Simulation summary

Formula  Case  Functional  Remark  Mean energy of the Sb p level in the conduction band (above the valence band edge) [eV]  Bottom of the Sb p level in the conduction band (above the valence band edge) [eV]  Top of the Sb p level in the conduction band (above the valence band edge) [eV]  Filling of the Sb p level in the conduction band [%]  Share on Sb of the Sb p level in the conduction band [%]
InGaZnO4 (space group R3m) doped with 1.4×10²¹ cm⁻³ Sb on 11.1% of the Ga sites  crystalline, Ga and Zn in distinct layers, ordered neutral dopants, lattice constants fixed at pristine r2SCAN values, dopant site symmetry m, SOC neglected  LAK on r²SCAN geometries  not checked against measurements; another form is close in energy, and other methods may prefer it  4.84  4.59  5.41  0.0  34